- hydroxylated w-ZnO(0001) with a bridging OH coverage of 5.6 nm⁻², surface Zn atom (bonded to 3 O, and to Zn of the adsorbate; 1.4 Å below the adsorbate-free surface's top heavy atom) beside intact adsorbed ZnEt2, θ = 0.92 nm⁻²: PBEsol ΔSCF on r²SCAN+rVV10 geometries (remark: its lab check passed, but had no case like this; the slab has an unscreened polarization field; the slab's own field lowers the top's lines by roughly 0.2 eV against the substrate's; at best metastable, as a reacted form is lower; a bond of the surface opens) Zn 2p3/2 CLS relative to the substrate component 0.49 eV